{"formula": "aqueous [FeI2(H2O)4]⁺ ion", "case": "octahedral, sextet", "xc": "B3LYP-D4/C-PCM with no outer waters", "shortest bond distance d(Fe–I) [angstrom]": 2.630, "d_max(Fe–I) [angstrom]": 2.667, "min. Fe–water bond length [angstrom]": 2.106, "greatest iron–oxygen bond length to an aqua ligand [angstrom]": 2.187}